Computed values

Calculations on Mg2FeClBr5 [P3m1] with LDA yield a calculated band-gap energy of 0.00 eV. Calculations on 24R-silicon carbide with r²SCAN yield a calculated band-gap energy of 2.10 eV. Measurements on SiC (R3m) find a band gap of 2.73 eV (24R, 8 K, exciton energy gap).